Relaxed structures from a DFT study of the reaction Ni(CH2CHCH2)2* → Ni(CH2CHCH2)* + CH2CHCH2* on Ni-terminated δ-Ni2Si(100) (axes b < a < c) precovered with 7.6 H per nm²

They can include metastable forms and reference structures, such as a clean host or a free molecule. Learned potentials proposed many of the starting structures, and made any amorphous part.

A slab (H8Ni48Si24), relaxed in rev-vdW-DF2 with the first 32 atoms held:
80
Lattice="10.2355 0 0 -0.551 10.2207 0 0 0 22.5" pbc="T T F"
Ni 0.311 1.679 6
Ni 7.85 4.234 6
Ni 5.154 6.789 6
Ni 2.457 9.344 6
Ni 4.737 0.949 6.646
Ni 2.041 3.504 6.646
Ni 9.58 6.059 6.646
Ni 6.883 8.614 6.646
Si 9.008 0.055 6.872
Si 6.311 2.61 6.872
Si 3.615 5.165 6.872
Si 0.918 7.72 6.872
Si 2.542 1.332 7.232
Si -0.155 3.887 7.232
Si 7.384 6.443 7.232
Si 4.687 8.998 7.232
Ni 8.507 2.226 7.459
Ni 5.81 4.782 7.459
Ni 3.114 7.337 7.459
Ni 0.417 9.892 7.459
Ni 6.777 0.401 8.104
Ni 4.081 2.956 8.104
Ni 1.384 5.511 8.104
Ni 8.923 8.067 8.104
Ni 0.762 2.154 8.508
Ni 8.3 4.709 8.508
Ni 5.604 7.264 8.508
Ni 2.907 9.819 8.508
Ni 9.268 0.329 9.154
Ni 6.571 2.884 9.154
Ni 3.874 5.439 9.154
Ni 1.178 7.994 9.154
Si 2.288 3.764 9.327
Si 9.833 6.328 9.338
Si 4.999 1.212 9.35
Si 7.139 8.895 9.365
Si 3.362 7.601 9.746
Si 8.755 2.486 9.775
Si 6.045 5.041 9.774
Si 0.67 10.145 9.751
Ni 7.623 6.71 9.924
Ni 2.788 1.571 9.976
Ni 0.076 4.143 9.997
Ni 4.93 9.244 9.97
Ni 7.227 0.88 10.543
Ni 4.529 3.391 10.515
Ni 1.843 5.997 10.545
Ni 9.371 8.587 10.558
Ni 0.379 1.654 11.008
Ni 7.817 4.292 11.032
Ni 2.437 9.293 11.044
Ni 5.102 6.762 11.055
Ni 4.683 0.896 11.585
Ni 2.017 3.476 11.551
Ni 9.528 6.037 11.565
Ni 6.837 8.548 11.606
Si 6.275 2.526 12.145
Si 3.561 5.12 12.053
Si 0.851 7.673 12.06
Ni 8.522 2.226 12.241
Si 8.375 10.212 12.171
Si 7.339 6.412 12.266
Si 4.657 8.97 12.312
Si 2.551 1.353 12.369
Si -0.133 3.898 12.366
Ni 5.762 4.726 12.414
Ni 0.396 9.883 12.508
Ni 3.057 7.293 12.562
Ni 6.749 0.369 12.875
Ni 4.09 2.969 12.915
Ni 1.369 5.521 12.923
Ni 8.926 8.062 12.93
H 9.211 2.958 13.48
H 1.754 0.488 13.589
H 3.897 8.182 13.592
H -0.303 9.09 13.739
H 5.053 4.033 13.752
H 2.335 6.519 13.817
H 3.206 2.109 13.88
H 0.49 4.6 13.864
